Compound  Space group  System  measured  Theory  DMFT refractive index n in the long-wavelength limit
Cu2NiO2  C2/c  -  -  r²SCAN+DMFT at 600 K with no U on the anions, paramagnetic, at long wavelengths  2.49
SrV3O7  Pmmn, #59  -  -  r²SCAN+DMFT at 600 K with no U on the anions, paramagnetic, at long wavelengths  2.11
MgMnSiO4  Pnma  -  -  PBEsol+DMFT at 600 K with no U on the anions, paramagnetic, at long wavelengths  1.75
CaFe3Si4O12  C2  -  -  PBEsol+DMFT at 600 K with no U on the anions, paramagnetic, at long wavelengths  1.79
Ba3Fe2WO9  P63mc, #186  -  -  PBEsol+DMFT at 600 K with no U on the anions, paramagnetic, at long wavelengths  2.256
pseudobrookite cobalt dititanate  -  -  -  r²SCAN+DMFT at 600 K with no U on the anions, paramagnetic, at long wavelengths  2.273
CoPt3O6  Cmmm, #65  -  -  PBEsol+DMFT at 600 K with no U on the anions, paramagnetic, at long wavelengths  3.606
Ba3Mn2O8 (barium hypomanganate)  R-3m, #166  u: 11.0, double counting: following, bands: pbesol, kelvin: 600, wavelength: 633  -  PBEsol+DMFT at 600 K with U = 11 eV and no U on the anions, paramagnetic, at long wavelengths  2.33
Sr2MnO4  I4/mmm  -  -  r²SCAN+DMFT at 600 K with no U on the anions, paramagnetic, at long wavelengths  2.36
DyCrTeO6  P-31c  -  -  r²SCAN+DMFT at 600 K with no U on the anions, paramagnetic, at long wavelengths  2.086
rhombohedral bismuth iron oxide  R3c, #161  -  BiFeO3 (R3c): refractive index = 3.22 (at 600 nm, 298 K, polycrystalline film, graded-index model, spectroscopic ellipsometry)  PBEsol+DMFT at 600 K with no U on the anions, paramagnetic, at long wavelengths  2.49
La5V2O12  C2, #5  -  -  r²SCAN+DMFT at 600 K with no U on the anions, paramagnetic, at long wavelengths  2.217
CsGdCoO3  Cmcm, #63  -  -  PBEsol+DMFT at 600 K with no U on the anions, paramagnetic, at long wavelengths  1.972
orthorhombic lanthanum iron oxide  -  j: 1.3, double counting: following, bands: pbesol, kelvin: 600, wavelength: 633  -  PBEsol+DMFT at 600 K with J = 1.3 eV and no U on the anions, paramagnetic, at long wavelengths  2.13
BaCoO2  P3121, #152  -  -  PBEsol+DMFT at 600 K with no U on the anions, paramagnetic, at long wavelengths  2.052
CaMnTe2  R-3m, #166  -  -  r²SCAN+DMFT at 600 K with no U on the anions, paramagnetic, at long wavelengths  2.58
Li3Mn2Cl8  P2/c, #13  double counting: following, bands: r2scan, kelvin: 600, wavelength: 633  -  r²SCAN+DMFT at 600 K with no U on the anions, paramagnetic, at long wavelengths  1.859
double perovskite Ca2FeWO6  -  -  -  PBEsol+DMFT at 600 K with no U on the anions, paramagnetic, at long wavelengths  2.38
NiV2Te2O10  P-1  -  -  r²SCAN+DMFT at 600 K with no U on the anions, paramagnetic, at long wavelengths  2.52
Mn3Se2S4  Pbca, #61  double counting: following, bands: r2scan, kelvin: 600, wavelength: 633  -  r²SCAN+DMFT at 600 K with no U on the anions, paramagnetic, at long wavelengths  2.971
Ca2V3O8  C2/m, #12  u: 9.0, double counting: following, bands: r2scan, kelvin: 600, wavelength: 633  -  r²SCAN+DMFT at 600 K with U = 9 eV and no U on the anions, paramagnetic, at long wavelengths  2.38
ZnCoTe3O8  C2, #5  -  -  PBEsol+DMFT at 600 K with no U on the anions, paramagnetic, at long wavelengths  2.204
Li4Ni3Sn3Sb2O16  Cm, #8  -  -  r²SCAN+DMFT at 600 K with no U on the anions, paramagnetic, at long wavelengths  2.019
ScV2O6  P-1  double counting: following, bands: r2scan, kelvin: 600, wavelength: 633  -  r²SCAN+DMFT at 600 K with no U on the anions, paramagnetic, at long wavelengths  2.915